Calculated properties

1. vapor-phase oxidative addition of H2O at the metal center of Ru(dmbd)(CO)2 leading to RuH(dmbd)(OH)(CO)2, dmbd: 2,3-dimethylbutadiene: PW6B95-D3(BJ)//ωB97X-D3(BJ) (remark: the same calculation in ωB97M-V missed its lab check on transition metals' reaction enthalpies; a species has a lower, rearranged form) reaction enthalpy at 298 K 14.4 kJ/mol
2. Si-doped t-Hf0.5Zr0.5O2 (P42/nmc, 6.25% Si on cation sites), in-plane cell vectors of the polar phase's (111) plane scaled by -1% biaxial strain, own orientation of lowest energy, one special quasi-random Hf15Zr15Si2O64 cell: r2SCAN+rVV10 (remark: the tetragonal cell is distorted, and is tetragonal only on average) density 7.957 g/cm³, effective polar phonon frequency 215 cm-1
3. In-Ga-Zn oxide (amorphous, 5:1:6 metal atomic ratio), In atom (neighbours O at 2.06, 2.11, 2.20 and 2.21 Å; nearest metal Zn at 3.02 Å; 1.96 Å from the defect) with the most spin in its sphere at an O vacancy (charge +1; the missing O was bonded to 1 In, 1 Ga and 2 Zn; nearest metals Ga at 1.9 Å, In at 2.0 Å, Zn at 2.0 Å, Zn at 2.8 Å and Zn at 2.9 Å): LAK on r2SCAN geometries (remark: a learned potential made the glass; it may ionize in a larger cell; this form is never the stable one in HSE06) net s spin on the atom (in its PAW sphere) 0.080 electrons, net p spin on the atom (in its PAW sphere) 0.087 electrons, net d spin on the atom (in its PAW sphere) 0.006 electrons
4. single K atom on freestanding pristine monolayer 1H-WSe2: HSE06+rVV10 on r2SCAN+rVV10 geometries (remark: the same calculation in r2SCAN+rVV10 missed its lab check) binding energy (at its deepest site, against the free atom, positive if bound) 1.15 eV, energy relative to the free atom (at the transition state for passing through) 7.25 eV
5. zinc-blende-type AlN alloyed with Mg and Zr at cation fractions of 8.33% and 8.33%, respectively, fully relaxed, single Al40Mg4Zr4N48 SQS: DFT-LDA (remark: not checked against measurements) energy relative to the wurtzite phase 53.2 meV per formula unit
6. (10-14) surface of CoCl2, reaction Co* + 2 Cl* + CO(g) → Co vacancy + CoCl2(CO)(g) at a top Co atom (originally bonded to 5 Cl), 1.49 nm² slab cell: ωB97M-V//r2SCAN+rVV10 (remark: not checked against measurements; another spin state is close in energy) overall reaction energy per atom removed 3.33 eV
7. HfO2(-111) (monoclinic, clean surface), one impact of a neutral 25 eV H atom, incident along the normal, on a line that passes 0.80 Å from O 1.2 Å below the top and 1.59 Å from Hf 1.2 Å below the top, slab at 0 K, at the moment of the greatest force on the projectile: PBEsol on r2SCAN geometries (remark: not checked against measurements; one trajectory, not a mean) potential energy (relative to the slab at rest and the projectile far away) 8.47 eV
8. In-Ga-Zn oxide (amorphous, 3:1:2 metal atomic ratio), O atom (neighbours Zn at 1.90 Å (which has 4 O), In at 2.03 Å (6 O), In at 2.05 Å (6 O)), defect-free cell from quench 4, reconstructed into a lower-energy geometry, 1 eV spectral smearing, energy scale anchored to the experimental peak of ZnO: LAK with a full core hole on r2SCAN geometries (remark: such values missed their lab check; a learned potential made the glass) onset of the O K-edge absorption (where the cross-section reaches 0.25 Mb) 531.51 eV, centroid of the O K-edge absorption (over 528 to 548 eV) 538.23 eV, peak energy of the O K-edge absorption (1st of 2 peaks) 533.2 eV, peak energy of the O K-edge absorption (2nd of 2 peaks) 539.0 eV
9. HI adsorbed on Ir(111)-(2×2)-O with 0.25 ML O in fcc hollows, adsorbed without dissociation, 0.98/nm²: rev-vdW-DF2 (remark: not checked against measurements; at best metastable, as a reacted form is lower in r2SCAN+rVV10) adsorption energy (negative if bound) -0.88 eV
10. gas-phase dissociative electron attachment e⁻ + GaMeI2 → GaI2 + CH3⁻: B2GP-PLYP-D3(BJ)//ωB97X-D3(BJ) (remark: not checked against measurements) thermochemical threshold energy at 0 K 2.96 eV
11. Cl-covered Si(001)-2×1, neutral Ge atom on Si's site, 2.36 nm² cell: ωB97M-V//r2SCAN+rVV10 (remark: r2SCAN+rVV10 missed its lab check) segregation energy from the ninth atomic layer to the top atomic layer (negative if favourable) 0.36 eV, segregation energy from the ninth atomic layer to the second atomic layer (negative if favourable) -0.03 eV, segregation energy from the ninth atomic layer to the third atomic layer (between the dimer rows) (negative if favourable) -0.03 eV, segregation energy from the ninth atomic layer to the third atomic layer (under a dimer row) (negative if favourable) 0.02 eV, segregation energy from the ninth atomic layer to the fourth atomic layer (between the dimer rows) (negative if favourable) -0.03 eV, segregation energy from the ninth atomic layer to the fourth atomic layer (under a dimer row) (negative if favourable) 0.03 eV
12. gaseous MoCl(NCMe)2⁺, quintet, cation of: bis(acetonitrile)chloromolybdenum: ωB97X-D3(BJ) zero-point energy 2.597 eV
13. clean (100) facet of TiN, ordered monolayer of the thiol C11H24S (R-SH → RS* + ½ H2, R = undecyl), coverage 4.48 molecules nm⁻², 2 per surface cell: rev-vdW-DF2 (remark: not checked against measurements) reaction energy per molecule (from the uncoated surface and the gas, negative if favourable) -2.05 eV, reaction energy per area (from the uncoated surface and the gas, negative if favourable) -9.2 eV/nm², work function of the uncoated surface 3.19 eV
14. α-cristobalite SiO2(101) with a single-silanol density of 4.9 nm⁻², band of the O-H stretch of hydrogen-bonded OH bonded to Si (the lower in wavenumber of 2 such; one mode per cell) at the reacting site after the step O-H* + SiPh(OMe)3 → O-SiPh(OMe)2* + MeOH, 1.6 nm² per periodic cell: rev-vdW-DF2 (remark: not checked against measurements; the product may have lower forms) infrared intensity (per cell, field normal to the surface) 270 km/mol
15. gas-phase dissociative ionization e⁻ + RuCpCl(CO) → RuCl(CO)⁺ + Cp + 2 e⁻: B2GP-PLYP-D3(BJ)//ωB97X-D3(BJ) (remark: not checked against measurements) thermochemical threshold energy at 0 K 13.06 eV
16. outward diffusion of B at the Si-terminated tetragonal MoSi2(112) surface, 1.2 B atoms/nm², from its most stable site up to 2.15 Å deep to that on the surface: rev-vdW-DF2 (remark: not checked against measurements) overall barrier (without zero-point energy) 0.90 eV, zero-point correction to the barrier -0.03 eV, rate prefactor (300 °C) 8.5e+12 s⁻¹